Computed values

1. monoclinic NaKS2O5 [#11]: PBEsol mean Na–neighbor distance (7 nearest neighbors) 2.683 Å